AlBa2OsS6 (Fm-3m) by MACE-MPA-0 (machine-learned potential) => longitudinal sound velocity vl (polycrystalline) 4.336 km/s, aggregate shear-wave velocity VS 1.884 km/s, elastic Debye temperature θD 226.2 K
GaAl2BN4 (P3m1) by MACE-MPA-0 (machine-learned potential) => volume per atom 10 Å3/atom
InNTi2 MAX phase, +1.5% [0001] uniaxial strain by DFT-LDA => average Poisson strain -0.478 %
Li3Pt (Fm-3m) by DFT (PBEsol) (remark: without LO-TO splitting) => ω_max(Γ) 412 cm⁻¹